Within LC-ωPBE-D3(BJ)/SMD//B3LYP-D4, Ge-F cleavage by H2O(l) in Ge(OH)3-F (3 further explicit waters, in pure water, associative path) (remark: this method missed its lab check; in ωB97M-V/SMD it lies below a neighboring minimum, so is no barrier from that side) is found to have a Gibbs energy of the second transition state relative to the separated reactants (H transfer, 25 °C) of 11.3 kJ/mol. Within ωB97M-V/C-PCM//B3LYP-D4, the aqueous cleavage of the Ge-O bond of GeH2(GeH3)-OH (a cluster model of germanium) by HCl (3 further explicit waters, etchant at 1 mol/L, its parts already together, associative path) (remark: this method missed its lab check; no saddle was found, so a constrained structure stands in for it; in ωB97M-V/SMD it lies below a neighboring minimum, so is no barrier from that side) is found to have a Gibbs energy of the second transition state relative to the separated reactants (Ge-O breaks, 25 °C) of -4.8 kJ/mol. Si–Ge bond cleavage in SiH(GeH3)2-GeH3 (a cluster model of SiGe) by HF2⁻ in aqueous solution (3 further explicit waters, etchant at 1 mol/L, associative path) was studied in PBE0-D3(BJ)/SMD//B3LYP-D4 (remark: this method missed its lab check; no saddle was found, so a constrained structure stands in for it), where its Gibbs energy of the second transition state relative to the separated reactants (Si-Ge breaks, 25 °C) equals 103.7 kJ/mol. the aqueous cleavage of the Ge-O bond of GeH3-OH by H2O2 (keeping its O-O bond) (3 further explicit waters, etchant at 1 mol/L, associative path) was studied in ωB97M-V/C-PCM//B3LYP-D4 (remark: this method missed its lab check; no saddle was found, so a constrained structure stands in for it), where its Gibbs energy of the second transition state relative to the separated reactants (Ge-O breaks, 25 °C) equals 30.3 kJ/mol. neutral Si–N hydrolysis of Si(OH)3-NH2 (Si3N4 cluster model) in water (4 further explicit waters, in pure water, associative path) was studied in DLPNO-CCSD(T)/CBS//B3LYP-D4 plus ωB97M-V/SMD solvation (remark: this method missed its lab check; in ωB97M-V/SMD it lies below a neighboring minimum, so is no barrier from that side), where its Gibbs energy of the second transition state relative to the separated reactants (2 H transfers, 25 °C) equals 56.2 kJ/mol. Within r²SCAN-D4/SMD//B3LYP-D4, the bond-cleaving attack of HF, accompanied by H3PO4, on the Si–N bond of the Si3N4 cluster model Si(NH2)3-NHSiH3 in water (3 further explicit waters, etchant at 1 mol/L, its parts already together, associative path) (remark: this method missed its lab check; in ωB97M-V/SMD it lies below a neighboring minimum, so is no barrier from that side) is found to have a Gibbs energy of the second transition state relative to the separated reactants (H transfer, 25 °C) of -92.0 kJ/mol and a Gibbs energy of the fourth transition state relative to the separated reactants (H transfer, 25 °C) of -112.1 kJ/mol. Within PBE0-D3(BJ)/SMD//B3LYP-D4, the aqueous cleavage of the Si-N bond of SiF3-NHSiH3 (a cluster model of silicon nitride) by water (helped by acetic acid) (3 further explicit waters, etchant at 1 mol/L, associative path) (remark: this method missed its lab check; in ωB97M-V/SMD it lies below a neighboring minimum, so is no barrier from that side) is found to have a Gibbs energy of the second transition state relative to the separated reactants (H transfer, 25 °C) of 4.6 kJ/mol. Si-Si scission by HF2⁻(aq) (Si model cluster: SiH2(SiH3)-SiH3) (3 further explicit waters, etchant at 1 mol/L, associative path) was studied in r²SCAN-D4/SMD//B3LYP-D4 (remark: this method missed its lab check; no saddle was found, so a constrained structure stands in for it), where its Gibbs energy of the second transition state relative to the separated reactants (Si-Si breaks, 25 °C) equals 108.8 kJ/mol.